Calculated properties

Crystal  Symmetry  Case  Functional  Remark  Spin polarization near E_F [%]
AlFe2Ti  P4/mmm, no. 123  cadmium replacing aluminum (Cd_{Al}), x_Cd = 12.5%  DFT-PBEsol  doubtful: the average over energy may be far from the value at the Fermi level itself, and can even change the other way  -42.56
MgPd14V  P4/mmm, no. 123  -  MS0  doubtful: the result may have an error that comes from the set-up or the analysis  -18.32